{"formula": "YCu3P", "sg": "I4mm, No. 107", "case": "lattice fixed to that of YRh3P", "xc": "DFT-LDA", "electronic DOS in a window of about ±0.2 eV centered on the Fermi energy [states/eV per atom]": 0.390}
{"formula": "IrPt", "sg": "P4/mmm, No. 123", "xc": "RPA@r²SCAN", "formation enthalpy [eV atom⁻¹]": 0.11}
{"formula": "KNaAu2Te2", "sg": "P-3m1, No. 164", "xc": "r2SCAN meta-GGA", "ρ [g cm⁻³]": 6.835, "mean distance to the closest neighbouring atom [Å]": 2.970, "unit cell dimension a [Å]": 4.683, "c [Å]": 9.096, "⟨d⟩ from the Au site to its 3 NNs [Å]": 2.707}
{"formula": "LuNiGa", "sg": "P-6m2", "xc": "MACE-MPA-0 (machine-learned potential)", "mean atomic volume [A^3/atom]": 17.9}